With r2SCAN ΔSCF on r2SCAN+rVV10 geometries, we obtain for a Xe atom (no bond to the surface) of reacted XeF2 (split into Xe (with no bond to the surface) and 2 × F (on Hf)) on amorphous HfO$_2$ surface with OH at an areal density of 6.7 nm⁻² (coverage 0.84 per nm²) (remark: not checked against measurements; one small patch, and a learned potential made the glass; other products may be lower) a core-level Xe 3d5/2 binding-energy shift (relative to Xe bonded to 2 F in gaseous XeF2) of -4.99 eV, an initial-state part of the Xe 3d5/2 shift (relative to Xe bonded to 2 F in gaseous XeF2) of -3.99 eV and a final-state (screening) part of the Xe 3d5/2 shift (relative to Xe bonded to 2 F in gaseous XeF2) of -1.00 eV.